{"formula": "Mo3SSe5", "sg": "Cm", "case": "-1.5% biaxial strain in the (001) plane", "xc": "r2SCAN+D3(BJ)", "longest distance from Mo to its first shell of neighbours [Å]": 2.536, "strain normal to the (001) plane [%]": 0.486}
{"formula": "ordered Sn0.5Si1.5O3", "sg": "R3", "case": "R3 order with 50% unlike pairs", "xc": "r2SCAN+rVV10", "energy of formation [eV/atom]": -2.13}
{"formula": "Ni2Au3CuSn6", "sg": "P-31m", "case": "P-31m order with 67% unlike pairs", "xc": "GGA-PBEsol", "volume [Å³/atom]": 19.5}
{"formula": "InCuO", "sg": "Cmme", "case": "at 2.5 GPa", "xc": "optB88-vdW", "density of states within about 0.2 eV of the Fermi level [states/eV per atom]": 0.105}
{"formula": "ordered In0.5Ga0.5P", "sg": "P3m1", "case": "+0.75% biaxial strain in the (0001) plane", "xc": "HSE06", "calculated band gap [eV]": 1.39, "measured": "In0.5Ga0.5P (phase not stated): band gap 1.83 eV (p-type)"}
{"formula": "cubic CdS", "sg": "F-43m", "case": "+2% uniaxial strain along [110]", "xc": "GGA-PBEsol", "hole mass (harmonic mean over directions) [m_e]": 0.281, "energy relative to the unstrained cell [meV/atom]": 1.519, "uniaxial stress, positive in tension [GPa]": 0.989, "measured": "unstrained CdS (P63mc): hole mass 0.8 m_e (300 K)"}
{"formula": "B2 RuAl", "case": "+3% shear strain between [001] and [110]", "xc": "PET-MAD-S 1.6 (machine-learned potential)", "energy relative to the unstrained cell [meV/atom]": 4.751, "shear stress [GPa]": 3.793}
{"formula": "Pb5SnS5Se", "sg": "Pm", "xc": "MS-PBEl", "energy of formation [eV/atom]": -0.43}
{"formula": "ZrSe2O6", "sg": "P-3m1", "case": "-1.5% biaxial strain in the (0001) plane", "xc": "r²SCAN", "calculated band gap [eV]": 4.41}
{"formula": "Li2BeSnSe4", "sg": "I-4", "xc": "PET-MAD-S 1.6 (machine-learned potential)", "volume [Å³/atom]": 23.2}
{"formula": "MgHCl", "sg": "P63/mmc", "case": "+2.25% biaxial strain in the (11-20) plane", "xc": "GGA-PBEsol", "volume [Å³/atom]": 20.0}
{"formula": "BaSrHf2O6", "sg": "P4/mmm", "xc": "HSE06@PBE", "calculated smallest direct gap [eV]": 5.707}
{"formula": "Ni3In", "sg": "I4/mmm", "xc": "r²SCAN", "elastic constant C13 [GPa]": 164.8, "elastic constant C33 [GPa]": 198.6, "elastic constant C44 [GPa]": 92.35, "Poisson's ratio (Hill average)": 0.360, "longitudinal speed of sound in a polycrystal [km/s]": 5.089, "transverse speed of sound in a polycrystal [km/s]": 2.381}
{"formula": "TiSnPt10P2", "sg": "I4/mmm", "xc": "optPBE-vdW", "volume [Å³/atom]": 16.2}
{"formula": "AgBC4N4", "sg": "P-43m", "xc": "LDA", "calculated smallest direct gap [eV]": 4.383}
{"formula": "B2 W0.5Mo0.5", "xc": "SevenNet-0 (machine-learned potential)", "remark": "without LO-TO splitting", "top optical phonon [cm-1]": 103}